At the r2SCAN level, Mg4ZrTiO8 (P-1) (remark: doubtful) shows a me* of 3.51 m_0.

At the mBEEF level, CsKLaBiS4 (P2/m) (remark: doubtful) shows a me* of 0.52 m_0.

At the BLYP level, Ba4CdO5 (I4/m) shows a me* of 0.43 m_0.

At the r2SCAN level, Rb2SrCdSb2 (P-4m2) shows a me* of 0.13 m_0.

According to PBEsol, ordered Rb0.25K1.75O (Imm2) has a me* of 0.36 m_0.

When unstrained SiC (phase not stated) is measured, the electron mass is 0.6 m_e (mean value). According to mBJ, 8H-SiC (P6_3mc) (biaxially strained by -0.8% in the (11-20) plane) has a me* of 0.42 m_0.

At the r²SCAN+D4 level, InSH (Pm) (uniaxially strained by +2% along [001], zero transverse strain) shows a me* of 0.32 m_0.

At the HSE06 level, Ba2SeH2 (I4/mmm) (uniaxially strained by +1.6% along [100], zero transverse strain) shows a me* of 0.46 m_0.